formula; symmetry; case; functional; result
CdBr2; -; sheet; PBEsol; "average nearest-neighbour interatomic distance 2.767 Å; thickness between the outermost atoms 3.114 Å; cell parameter a 3.962 Å; mean Br-site bond distance (CN = 3) 2.767 Å"
trigonal Cs4Cu6Te5; No. 157; (11-20) biaxial strain, ε∥ = +2.4%, ε⊥ = 0; PBE; "average nearest-neighbour interatomic distance 2.832 Å; shortest Te–neighbor distance in the first coordination shell 2.457 Å; longest Te–X distance (X = first-shell neighbor) 2.481 Å"
Zn3Ag5; Pm; on the lattice of Au3Ag5; PBEsol; "average nearest-neighbour interatomic distance 2.803 Å; mean Zn-site bond distance (CN = 12) 2.845 Å"
MoSTe; -; two-dimensional structure, -2% uniaxial strain along the shortest lattice vector; PBE; "average nearest-neighbour interatomic distance 2.525 Å; thickness between the outermost atoms 3.403 Å; shortest Mo–neighbor distance in the first coordination shell 2.426 Å; longest Mo–X distance (X = first-shell neighbor) 2.737 Å; transverse in-plane strain ε_trans 0.446 %"